We ran r2SCAN meta-GGA on Co₂NiSi₃P₆ (C2) (-1.2% biaxial strain in the (010) plane) (remark: without LO-TO splitting) and found that its highest zone-center phonon is 528 cm⁻¹.
We ran PET-OMat-S (machine-learned potential) on Ti₃Ag₄ (I4/mmm) (remark: without LO-TO splitting) and found that its highest zone-center phonon is 271 cm⁻¹.